Calculated properties

Compound; Symmetry; System; Functional; Result
CoPd; P-3m1; -; DFT (r2SCAN); energy of formation 0.03 eV/atom
NaGe2; C2/m; -; DFT (r2SCAN); bulk modulus 33 GPa
Ca2MgTeO6; R3; -; hybrid DFT (HSE06); volume 12.7 Å³/atom
Mg4N2S; Fd-3m; -; an optimally tuned hybrid (PBE-based); "calculated excess of the least direct gap over the band gap, by the optimally tuned hybrid 0.00 eV; tuned share of exact exchange at short range 25.3 %; spread of the Wannier function that it's tuned on 1.58 Å²"
RbTi10O2N9; R-3m; -; DFT (r2SCAN); net moment 0.00 μB/atom
Lu8O11; Cc; -; DD-r²SCANH with spin-orbit coupling; calculated band gap 2.64 eV
Pt3In3Ge4; Im-3m; -; DFT (r2SCAN); bulk modulus 114 GPa
langasite-type barium niobium gallium silicate; -; -; DFT (r2SCAN); net moment 0.00 μB/atom
anhydrous lithium hydroxide; P4/nmm; -; the RPA on parting layers (on PBEsol's orbitals, with r²SCAN+D4's spacing and relaxation); exfoliation energy by the RPA 8.9 meV/Å²
Al13AsP10Se3; P3; -; r²SCAN+rVV10; volume 21.4 Å³/atom
Mg2ZnBeTe4; Pmn2_1; carriers: holes; hybrid DFT (HSE06); "hole mass in HSE06, in the lightest direction 0.36 mₑ; hole mass in HSE06, in the heaviest direction 1.15 mₑ; assured density-of-states mass of the holes in HSE06 0.60 mₑ; complexity factor of the holes in HSE06 0.9; assured complexity factor of the holes in HSE06 0.9; least vertical distance from the holes' band to the next, near its edge, in HSE06 0.05 eV"
CaHf2ZrN4; P21/m; (210) surface; DFT (r2SCAN); surface energy 1.37 J/m2